Zn$_{4}$OSe$_{3}$ (space group R3m)
functional: MACE-MPA-0+D3(BJ) (machine-learned potential)
softest optical mode frequency at q = 0 (negative if unstable): -90.39 1/cm